Ba3Mo2O8 [No. 5] / r2SCAN+U / density 5.53 g/cm³ / energy above competing phases 73 meV/atom
Sc2MnNi3 [No. 194] / r²SCAN / bulk modulus 129 GPa
CaBeSe2 [No. 43] / HSE / lattice thermal conductivity along a at 300 K by the Boltzmann equation in HSE06 3.65 W/(m K) / lattice thermal conductivity along b at 300 K by the Boltzmann equation in HSE06 2.83 W/(m K) / lattice thermal conductivity along c at 300 K by the Boltzmann equation in HSE06 2.43 W/(m K) / free path beyond which half of the heat is carried at 300 K by the Boltzmann equation in HSE06 15.7 nm / mean lattice thermal conductivity with one isotope of each element at 300 K by the Boltzmann equation in HSE06 3.03 W/(m K) / share of the heat-carrying phonons' scattering that is by four-phonon collisions at 300 K by the Boltzmann equation in HSE06 9.5 %
MgGa2Se2S2 [R-3m] / r2SCAN+rVV10 / bulk modulus 39 GPa
LaNi2In2 [No. 12] / r²SCAN / plasma energy in r2SCAN 4.03 eV / resistivity at 300 K of a square wire 8 nm wide in r2SCAN 34.3 μΩ cm / phonon-limited resistivity at 77 K by Ziman's formula in r2SCAN 4.98 μΩ cm / Drude lifetime of the electrons at 300 K in r2SCAN 11.7 fs / rise of the phonon-limited resistivity with temperature at 300 K in r2SCAN 0.349 % per K / ratio of the highest to the lowest resistivity by direction in r2SCAN 1.42
Na3TiSe3 [No. 12] / r2SCAN+rVV10 / shear modulus 12 GPa / Young's modulus 32 GPa
NdCu3Fe4O12 [Im-3] / r²SCAN (remark: 4f moments left out) / magnetic moment 0.70 μB/atom
dehydroxylated pyrophyllite (Al2Si4O11) [P-1] / r2SCAN+rVV10 / formation energy -3.10 eV/atom